a-Ge18Se50Te32
functional: r2SCAN+rVV10
remark: a learned potential made the glass; its conductivities tend to be high
Cahill–Pohl κ_min at 300 K: 0.24 W/(m K)
Cahill-Pohl minimum thermal conductivity at high temperature: 0.24 W/(m K)
longitudinal acoustic (LA) sound velocity vLA: 2.14 km s⁻¹
shear wave speed: 1.16 km s⁻¹

amorphous 35.1Ga2O3–37.8SiO2–27WO3 (mol%)
functional: r2SCAN+rVV10
remark: a learned potential made the glass; the cells have voids; this method failed its lab check; its conductivities tend to be low
κAF(600 K): 0.616 W/(m K)